First-principles data

At the HSE12 level, orthorhombic Sc3GeSe2 (space group #71) shows a calculated energy gap of 0.00 eV. At the PBEsol level, Nb3CrMo4 (space group P4/mmm) shows an elastic stiffness coefficient c33 of 405.3 GPa, an elastic stiffness coefficient c44 of 64.65 GPa, a Poisson's ratio (Hill) of 0.339, a longitudinal sound velocity v_l (polycrystalline) of 6.106 km/s, a transverse elastic wave velocity in the polycrystal of 3.017 km/s and a Debye temperature from elastic wave velocities of 403.7 K. According to PBEsol, Cu2MnSiS3Te (space group Cm) (remark: not the ground state) has a lowest optical phonon frequency at Γ (imaginary shown as negative) of 50.93 1/cm. At the r²SCAN+rVV10 level, rhombohedral BaCrF6 (space group #166) (ε_biax = +1% in the (0001) plane, all other strains zero) shows a maximum site-projected spin moment of 1.782 μ_B, an E(ε) − E(0) of 1.403 meV per atom and a mean in-plane stress σ_∥ (positive = tensile) of 1.516 GPa. According to r2SCAN, tetragonal ZrRu2Si2 (space group #139) has a mean atomic volume of 15.5 Å³/atom. According to r²SCAN+D3(BJ), HgGaAlTeS2Se (space group P1) (remark: doubtful: it includes the strain energy of another functional's geometry) has a formation enthalpy of -0.71 eV per atom. According to HSE06+D3(BJ), Se4I4Br3Cl (space group P1) has a bulk modulus of 11 GPa. At the PBEsol level, cubic ordered Mg0.75Cd0.25S (space group #215) (-0.75% strain applied along the [001] axis) shows an E(ε) − E(0) of 0.120 meV per atom and a uniaxial stress (tension positive) of -0.202 GPa. According to r2SCAN, monoclinic AgAu3C4N4S4 (space group #6) has an average electron effective mass of 0.91 m₀. According to MS2, trigonal HfNbSi2C4 (space group #156) (-2.25% isotropic strain within the (0001) plane) has an electronic DOS in a window of about ±0.2 eV centered on the Fermi energy of 0.385 states/eV per atom. According to PBEsol, rhombohedral CuSiAsS (space group #160) has an elastic stiffness coefficient c44 of 36.11 GPa, a Poisson's ratio (Hill) of 0.289, a longitudinal sound velocity v_l (polycrystalline) of 5.701 km/s, a transverse elastic wave velocity in the polycrystal of 3.107 km/s and a Debye temperature from elastic wave velocities of 388.6 K. At the r2SCAN level, monoclinic ordered Mg0.25Cd0.75S0.5Se0.5 (space group #6) shows a lattice constant a of 7.283 Å, a b-axis length of 4.217 Å, a unit cell dimension c of 7.289 Å, a calculated density of 4.590 g cm⁻³, an average nearest-neighbor distance of 2.529 Å and an angle β between the conventional lattice vectors a and c of 109.4 deg. At the r2SCAN level, LaScAl2 (space group P4/mmm) shows a formation enthalpy of -0.43 eV per atom. According to HSE12+SOC, tetragonal LaCuZnGa2 (space group #119) has an electronic DOS in a window of about ±0.2 eV centered on the Fermi energy of 0.294 states/eV per atom. At the SevenNet-l3i5 (machine-learned potential) level, tetragonal In3Sc2Au2Zn (space group #115) shows a lowest optical phonon frequency at Γ (imaginary shown as negative) of 19.05 1/cm. At the HISS level, In3SeS (space group P2/m) shows a calculated energy gap of 0.00 eV. According to PBEsol, Ba2P (space group I4/mmm) has an elastic stiffness coefficient c33 of 84.26 GPa, an elastic stiffness coefficient c44 of 11.12 GPa, a Poisson's ratio (Hill) of 0.267, a longitudinal sound velocity v_l (polycrystalline) of 3.290 km/s, a transverse elastic wave velocity in the polycrystal of 1.854 km/s and a Debye temperature from elastic wave velocities of 190.2 K. At the HSE06 level, SrMgO4 (space group C2) shows a calculated energy gap of 4.93 eV. At the LDA level, tetragonal NbPt2 (space group #139) shows an electronic DOS in a window of about ±0.2 eV centered on the Fermi energy of 0.490 states/eV per atom and a mean carrier speed at the Fermi energy of 4.597 10⁵ m/s. At the r²SCAN+SOC level, tetragonal VAu (space group #129) shows an electronic DOS in a window of about ±0.2 eV centered on the Fermi energy of 0.613 states/eV per atom, a maximum site-projected spin moment of 0.816 μ_B and a magnitude of the largest atomic orbital magnetic moment of 0.003 μ_B. At the HSE06+D3(BJ) level, InAl3Se4 (space group P63mc) (at 1.5 GPa) shows a mean atomic volume of 23.8 Å³/atom. At the SevenNet-0+D3(BJ) (machine-learned potential) level, monoclinic ordered Ta0.5Nb0.5OBr2I (space group #8) (+1.6% strain applied along the [001] axis) shows a mean atomic volume of 27.5 Å³/atom. At the PBEsol level, rhombohedral CdMg6S7 (space group #160) shows a bulk modulus of 58 GPa. At the r2SCAN level, GaAlPSb (space group Pmm2) (+3% biaxial strain in the (010) plane) shows a distance from aluminum to the furthest atom in its first coordination sphere of 2.674 Å and a perpendicular strain ε_⊥ along the (010) normal of -1.398 %. According to EV93, Cs2Se (space group Fdd2) has an average high-frequency dielectric constant of 3.574 and a polarization-averaged long-wavelength refractive index of 1.891. According to r²SCAN0, Ti2Ge5C7 (space group R3m) (+2.4% biaxial strain in the (0001) plane, other dimensions held) has a calculated energy gap of 2.35 eV. At the PBEsol level, rhombohedral In2Te (space group #166) (remark: without LO-TO splitting) shows a highest Γ-point phonon frequency of 124 1/cm. At the r2SCAN level, SrPb2SnO (space group P4/mmm) (on the lattice of Ba2SrSnO) shows a lowest optical phonon frequency at Γ (imaginary shown as negative) of -169.3 1/cm. At the M05-2X level, rhombohedral CsRbK2ZnSb2 (space group #160) shows a calculated direct gap E_g,dir of 3.198 eV. At the HSE06 level, hexagonal plutonium(III) chloride (space group #176) (+3% isotropic strain within the (0001) plane) (remark: doubtful) shows a calculated energy gap of 0.00 eV. At the PBE0 level, zinc-blende cadmium(II) selenide (-3% isotropic strain within the (111) plane) shows a calculated direct gap E_g,dir of 1.826 eV. In experiments on unstrained CdSe (zincblende, F-43m), the band gap is 1.7 eV (300 K). According to r2SCAN, monoclinic Rb2KInI4 (space group #10) has a max. Γ phonon freq. (computed cell) of 109.0 1/cm.